Simulation summary

[PBE+D3(BJ)] Pt2SSe3 (space group P2/m), sheet, 1 layer: cleavage energy = 0.6 J/m2
[revPBE+D3(BJ)] BiSbSeTe₂ (space group R3m), two-dimensional (2D) nanosheet, 1-layer-thick film: cleavage energy = 0.7 J/m2
[optB88-vdW] boron nitride (space group P-6m2), two-dimensional (2D) nanosheet, 1-layer-thick film: cleavage energy = 0.5 J/m2
[PBE+D3(BJ)] tetradymite-type Sb₂SeTe₂, two-dimensional (2D) nanosheet, 2L: cleavage energy = 0.5 J/m2
[r2SCAN+D3(BJ)] HfSn3S8 (space group P-3m1), sheet, 3 layers: cleavage energy = 0.3 J/m2
[PBE+D3(BJ)] InAlS3 (space group Cm), sheet, 1 layer: cleavage energy = 0.3 J/m2
[DFT (LDA)] CdNiCl₄ (space group C2/m), two-dimensional (2D) nanosheet, 1-layer-thick film: cleavage energy = 0.2 J/m2
[PBE+D3(BJ)] CuInP2Se6 (space group P-31c), sheet, 2 layers: cleavage energy = 0.3 J/m2
[PBE+D3(BJ)] 1T-hafnium diselenide (space group P-3m1), two-dimensional (2D) nanosheet, 2L: cleavage energy = 0.4 J/m2
[PBE+D3(BJ)] NbW2S6 (space group Cm), sheet, 2 layers: cleavage energy = 0.6 J/m2
[PBE+D3(BJ)] Bi₃SbTe₆ (space group Cm), two-dimensional (2D) nanosheet, 2L: cleavage energy = 0.5 J/m2
[CHGNet 0.3.0+D3(BJ) (machine-learned potential)] 1T-SnSe2 (space group P-3m1), sheet, 1 layer: cleavage energy = 0.4 J/m2